Simulation summary

gaseous SiMe3(Me-amd) (name: (N,N'-dimethylacetamidinato)trimethylsilane) was studied in G0W0@ωB97X-D3(BJ)//ωB97X-D3(BJ), where its ionization energy of occupied level 13, counted from the highest, degenerate levels grouped equals 16.1 eV, its ionization energy of occupied level 14, counted from the highest, degenerate levels grouped equals 16.4 eV and its ionization energy of occupied level 15, counted from the highest, degenerate levels grouped equals 18.0 eV.

Within ωB97M(2) with measured sublimation enthalpies, the reaction MoO2(acac)2(g) + 3 HCOOH(g) → Mo(s) + 2 CH2CCHC(CH2)OH(g) + 3 CO2(g) + 4 H2O(g) (acac: acetylacetonate) (remark: the same calculation in ωB97M-V missed its lab check) is found to have a ΔHr at 298 K of 4.27 eV.

Pt on Mg's site in MgO in Fm-3m (net spin 2 μB at charge 0 and 1 μB at charge -1) was studied in HSE06, where its (-/0) thermodynamic transition level above the valence band edge equals 4.80 eV and its (-/0) thermodynamic transition level below the conduction band edge equals 1.74 eV.

Within r2SCAN+rVV10, the removal of one surface atom as GeI2(g) on I-covered Ge(100) at 7.8 I atoms/nm², starting from the clean p(2×2) buckled-dimer surface (surface area of 1.28 nm² per cell) (remark: not checked against measurements; a rebuilt layer, which a real surface needn't reach; an upper bound) is found to have an energy required for removal at the least strongly held site found, any ligands being taken from the surface of 0.99 eV.

Within HSE06 on r2SCAN geometries, a Ga atom (bonded to 4 O; to 5 O without the defect; 2.09 Å from the defect) at an O vacancy (charge +2; the missing O was bonded to 2 Ga and 2 Zn; nearest metals Ga at 2.1 Å, Zn at 2.2 Å, Zn at 2.3 Å, Ga at 2.4 Å and In at 3.4 Å) in melt-quenched amorphous InGaZnO4 (quench rate 3 K/ps) (remark: such values missed their lab check; a learned potential made the glass) is found to have a ⁷¹Ga quadrupole coupling constant (C_Q) of 24.3 MHz.

A defect pair of Al on the La site and Al on the La site in A-type La2O3 (charge +1, spin 1/2, about C1 symmetry, nucleus: O with 5 La at 2.74 to 2.81 Å and 6 O at 2.96 to 3.14 Å, with the most spin) was studied in HSE06, where its atomic p spin population ρp (PAW sphere) equals 0.697 electrons.

Within DLPNO-CCSD(T)/CBS//B3LYP-D4 plus ωB97M-V/SMD solvation, the aqueous cleavage of the In-P bond of In(OH)2(H2O)-PH2 (a cluster model of InP) by HF (1 further explicit water, etchant at 1 mol/L, a path on which the metal first binds the new group) (remark: this method missed its lab check; includes the metal's uptake of water; the metal may hold too few waters) is found to have a ΔG(separated reactants → reactant complex) at 25 °C of -3.8 kJ mol⁻¹, a G_rel of the first TS (H transfer) at 25 °C, referenced to the free reactants of 74.0 kJ mol⁻¹, a ΔG_rel of the first intermediate vs. separated reactants, bond still intact, metal without any new group except water, 25 °C of 36.0 kJ mol⁻¹, a ΔG of TS2 vs. separated reactants (In–F formation, 25 °C) of 64.1 kJ mol⁻¹, a ΔG(separated reactants → Int2) at 25 °C, with the bond still intact and a new ligand other than water on the metal of 11.7 kJ mol⁻¹ and a relative Gibbs energy of TS3 (In-P scission, 25 °C, separated reactants = 0) of 11.7 kJ mol⁻¹.

the gas-phase reaction WOCl3F + HF → WOCl2F2 + HCl was studied in ωB97X-D3(BJ), where its ΔS‡(298 K, 1 bar) relative to separated reactants on the singlet surface equals -148.5 J/(mol K) and its zero-point vibrational energy contribution to the enthalpy of activation from separated reactants along the singlet path equals -1.2 kJ mol⁻¹.

A defect pair of Te on the As site and the As vacancy in zinc-blende AsGa (total magnetization (μB): 1 for q = +1, 0 for q = 0) was studied in r2SCAN (remark: one charge is never the lowest (negative U); such energies were too low in their lab check), where its Eem for electron capture at q = +1 (vertical, if radiative) equals 0.35 eV and its vertical hole photoionization energy of the defect in charge state +1 equals 0.60 eV.

Within r2SCAN, a defect pair of Zn on the Al site and Zr on the Al site in 2H-AlN (minimum-energy configuration at every charge state) (remark: its two charges lie on unlike sites or axes; not checked against measurements) is found to have a (-/0) thermodynamic transition level above the valence band edge of 4.50 eV, a dε(0/-1)/dP, referenced to the VBM of 8 meV/GPa and a pressure coefficient of the (0/-1) transition level relative to the conduction band, as depth below the CBM of 34 meV/GPa.

Within r2SCAN, Rh on the N site in N3Ta4 in I4/mmm, No. 139 (defect rock-salt structure with ordered vacancies, lowest of the crystallographically distinct sites) is found to have a partial charge on rhodium from Bader analysis of -1.65 e, a magnetic moment on the Rh atom of 0 μ_B, a defect relaxation volume of 14.9 Å^3 and a closest Rh-Ta contact of 2.38 Å.

a bilayer of boron phosphide on MoSSe (Se-Mo-S from the bottom) in AbA Ba stacking (bottom-up stacking notation, uppercase anions, strained into a commensurate 1×1 cell) was studied in HSE06 on r2SCAN+rVV10 geometries (remark: not checked against measurements), where its vacuum-aligned VBM at K (upper-side vacuum) equals -5.490 eV, its contribution of layer 1 from the bottom to the valence band maximum equals 1 %, its contribution of layer 2 from the bottom to the valence band maximum equals 99 %, its E_CBM at K w.r.t. the vacuum above the top surface equals -4.212 eV, its proportion of the conduction-band-edge state localised in layer 1 from the bottom equals 100 % and its proportion of the conduction-band-edge state localised in layer 2 from the bottom equals 0.00 %.

Within r2SCAN, an In atom (bonded to 5 O at 2.03 to 2.34 Å) in amorphous-phase In2O3 (defect-free quenched configuration #5) (remark: such values missed their lab check, which had only other elements; a learned potential made the glass) is found to have a ¹¹⁵In quadrupole coupling C_Q (eQV_zz/h) of -259 MHz and a quadrupolar asymmetry parameter ηQ of 0.69.

A Zn atom (bonded to 3 O; to 4 O without the defect; 1.66 Å from the defect) at an O vacancy holding one H (charge -1; as H on metal; the missing O was bonded to 1 In, 1 Ga and 1 Zn; nearest metals Zn at 1.7 Å, Ga at 1.7 Å, In at 2.3 Å, In at 2.8 Å and Zn at 3.2 Å) in amorphous In-Ga-Zn-O (In:Ga:Zn = 2:1:3) was studied in HSE06 on r2SCAN geometries (remark: such values missed their lab check; a learned potential made the glass; it may ionize in a larger cell; metals trap two of the electrons, and in HSE06 such forms are almost never as stable as charge +1; the sign means little, as η is near 1), where its nuclear quadrupole coupling constant C_Q of ⁶⁷Zn equals 11.6 MHz.

oxygen interstitial near the heterointerface of an amorphous HfO2 film on amorphous InGaZn4O7 (d = 2.4 Å into a-HfO2 (interface 1), coordination 3 Hf + 1 O for charge +2 and 4 Hf for charge -2, Fermi level at the a-InGaZn4O7 valence-band maximum, μ from O2 molecules) was studied in r2SCAN (remark: one site in one model; the defect moves or rebonds away from this site; not checked against measurements), where its E^f (q = +2) equals -0.05 eV and its E^f (q = 0) equals 0.41 eV.

Mn_6/ML-MoSe2 (ML = monolayer) (lowest-energy structure found, unreacted with the surface) was studied in r2SCAN+rVV10 (remark: this method missed its lab check; rests on an intact structure that is metastable against reacting with the surface; its magnetic state differs between methods), where its ΔE of fission into supported clusters of size 4 and 2 equals 1.87 eV and its ΔE of fission into supported clusters of size 3 and 3 equals 1.83 eV.